crystal & system & method & remark & result \\
\hline
Cd–Te bond cleavage in Cd(OH)(H2O)2-TeH (a cluster model of CdTe) by H3PO4 in aqueous solution & 3 further explicit waters, etchant at 1 mol/L, a path on which the metal first binds the new group & ωB97M-V/C-PCM//B3LYP-D4 & this method missed its lab check; a structure keeps a stray imaginary mode; includes the metal's uptake of water; the metal may hold too few waters & Gibbs free energy of association of the separated reactants into the reactant complex at 25 °C -61.4 kJ/mol; ΔG of TS1 for Cd-O bond formation at 25 °C with respect to the separate reactants -58.3 kJ/mol; intermediate free energy referenced to the free reactants (bond not yet broken, entering group other than water bonded to the metal, 25 °C) -67.6 kJ/mol; relative Gibbs free energy of transition state 2 vs. separated reactants, Cd–O bond forming and Cd–Te bond breaking, at 25 °C -17.7 kJ/mol; relative free energy of the product complex (PC) at 25 °C, with the sum of the isolated reactants set to zero -17.2 kJ/mol \\
2×1-reconstructed Si(100) surface with each dimer atom capped by a single hydrogen atom & reaction Si-H* + SiH2(NHtBu)2 → Si-SiH2(NHtBu)* + tBuNH2 (ligand exchange on a hydrogen-ended surface), 1.18 nm² cell & rev-vdW-DF2//r2SCAN+rVV10 & not checked against measurements & reactant adsorption energy (negative if bound) -0.60 eV; reaction energy from separated reactants to separated products 0.15 eV; overall reaction energy at the most favourable site found (isolated reactants → isolated products) 0.07 eV; ΔE_rxn from separated reactants to products still adsorbed on the surface -0.15 eV; energy cost of releasing the product molecule from the surface into the gas phase 0.31 eV \\
As dangling bond (backed by two Ga) with O in place of the As near the interface of Al2O3 on As-terminated GaAs(001) & 0.7 Å into the GaAs from interface 1, the upper As-terminated (001) face of GaAs against Al2O3 & HSE06 & one site in one model; shallow levels aren't counted & lowest-energy charge state over the entire GaAs bandgap 0.00 e \\
amorphous In-Zn oxide (In:Zn = 1:5) & O atom (neighbours Zn at 1.94 Å (which has 5 O), Zn at 1.98 Å (5 O), Zn at 2.01 Å (4 O), In at 2.26 Å (6 O)), defect-free, quenched sample 2, 1 eV broadening, energy scale calibrated to ZnO's measured peak & r2SCAN with a full core hole & such values missed their lab check; a learned potential made the glass & X-ray absorption onset E_onset at the O K edge (0.25 Mb criterion) 531.89 eV; center of mass of the O K-edge XAS spectrum between 528 and 548 eV 538.45 eV; energy of the 1st of 2 peaks in the oxygen K-edge X-ray absorption spectrum 534.2 eV; E_peak (O K-edge XAS, 2nd of 2 peaks) 537.5 eV \\
gaseous FeMe(CO)2 & name: dicarbonyl(methyl)iron & ωB97M-V//ωB97X-D3(BJ) & not checked against measurements; a ground state's spin is unsure & IP_ad 6.99 eV \\
aqueous conversion of [Ce(C6H5O7)(OH)(H2O)4] (square antiprismatic, singlet, ligand bound by 1 alcohol O and 2 carboxyl O, protonated at carboxyl O) to [Ce(C6H5O7)(OH)(H2O)2] (octahedral, singlet, ligand bound by 1 alcohol O and 2 carboxyl O, protonated at carboxyl O) & balanced by liquid water; ligand, in any protonation state: citrate & ωB97M-V/SMD//B3LYP-D4 with no outer waters & not checked against measurements & standard free energy change ΔG° at 25 °C 7.9 kJ/mol \\
a-In–Ga–Zn–O with cation ratio In:Ga:Zn = 3:2:1 & Ga atom (neighbours O at 1.81, 1.82, 1.84 and 1.91 Å; nearest metal In at 2.98 Å), defect-free, quenched sample 8 & HSE06 ΔSCF on r2SCAN geometries & not checked against measurements; a learned potential made the glass & Ga 2p chemical shift in binding energy, referenced to the average of all Ga sites in the defect-free film 0.00 eV \\
clean Ge(111)-(2×2) with adatoms & reaction SiH2I2(g) → SiH2I* + I* (dissociative adsorption; SiH2I goes to the Ge rest atom and I to the Ge adatom) at an adatom and the nearest rest atom (bare Ge and bare Ge), 1.66 nm² cell & transition-state theory on RPBE//r2SCAN+rVV10 & r2SCAN+rVV10 missed its lab check on barriers & log10(rate/s⁻¹) per free site from the gas at 1 Torr, 300 °C -3.6; log10(rate/s⁻¹) per free site from the gas at 1 Torr, 400 °C -3.0; log10(rate/s⁻¹) per free site from the gas at 1 Torr, 500 °C -2.6 \\
Zr solute at the (11-23)[1-100] symmetrical tilt grain boundary in hcp Ru & one solute atom per 0.83 nm² & RPBE & the same calculation in r2SCAN missed its lab check & solute segregation energy to the lowest-energy site from a substitutional site in bulk Ru (negative if bound) -1.49 eV \\
cluster of 2 Mn atoms on Rh(111) & lowest form found, unreacted with the surface & r2SCAN+rVV10 & this method missed its lab check; the slab's magnetism may be an artefact & Eb/n relative to isolated adatoms (positive = attractive) 0.00 eV; dissociation energy for loss of one atom as an isolated adatom 0.00 eV; binding energy per atom relative to free atoms (positive = bound) 3.72 eV \\
conversion of H3PO4 and Ti(OH)3(NHTiF3) to TiF3(OP(O)(OH)2) and Ti(OH)3(NH2) in aqueous medium & undissociated molecules at 1 mol/L in pure water, no explicit solvent & r2SCAN-D4/SMD//B3LYP-D4 & checked against only a few measurements & ΔrG(25 °C) -74.3 kJ/mol \\
reaction Co(iPr-dad)2(g) + SiH3N(CH3)2(g) → CoSi(s) + iPr-dad(g) + CH3CH(CH3)NCCHNC(CH3)CH3(g) + CH3NCH2(g) + 3 H2(g) & iPr-dad: 1,4-diisopropyl-1,4-diazabutadiene & rev-vdW-DF2 & this method missed its lab check, putting depositions too far uphill & ΔEel for the reaction 2.21 eV; Gibbs free energy change at 200 °C for gaseous reactants and products each at 1 bar -1.14 eV; Gibbs free energy change at 300 °C for gaseous reactants and products each at 1 bar -1.73 eV; Gibbs free energy change at 400 °C for gaseous reactants and products each at 1 bar -2.32 eV \\
N-substituted InP (F-43m, P-site dopant fraction 6.25%, dopant concentration 1.2×10²¹ cm⁻³) & periodic array of neutral dopants, at the undoped r2SCAN+rVV10 lattice, no spin-orbit coupling & r2SCAN & the same calculation in HSE06 missed its lab check & theoretical shift in bandgap energy from the undoped to the doped crystal (host-like band edges) -0.539 eV \\
amorphous In-Ga oxide (In:Ga = 2:1) & O atom (bonded to 1 In and 2 Ga at 1.83 to 2.15 Å) (the lower in coupling of 2 such), defect-free, quenched sample 7 & r2SCAN with semicore states & such values missed their lab check; a learned potential made the glass & oxygen-17 quadrupolar coupling C_Q -3.60 MHz \\
second transition state in the aqueous cleavage of the Si-C bond of SiF3-C6H5 (a cluster model of a low-k film, as made or after a plasma) by F⁻ & 3 further explicit waters, etchant at 1 mol/L, associative path; at this point: Si-O forms & ωB97M-V/SMD//B3LYP-D4 & - & Si-C WBO (bond to leaving group) 0.71; intrinsic atomic orbital (IAO) charge on the Si center 1.93 e; partial charge on the leaving carbon from intrinsic atomic orbital analysis -0.44 e; Wiberg bond index of the forming Si–O bond 0.07 \\
SnSSe (Se-Sn-S from the bottom) on SnS2 bilayer in AbC AbC stacking & sites lettered from the bottom, anions in capitals, strained to a common lattice & optB86b-vdW & not checked against measurements & vacuum-aligned VBM (upper-side vacuum) -6.340 eV; conduction band edge with respect to the vacuum level above the slab -5.663 eV \\